compound & symmetry & case & functional & volume per atom [Å³/atom] \\
\hline
orthorhombic SrYMg$_4$Pt$_2$ & Amm2, No. 38 & [100] axis strained uniaxially by +2% & HSE06 hybrid DFT & 23.3 \\